First-principles data

According to r²SCAN, Ti₂ZnGa₃ (Cmmm) has an ω_log (r2SCAN) of 22.4 meV and a twice the first moment of the Eliashberg function α²F(ω) in r2SCAN of 165 meV².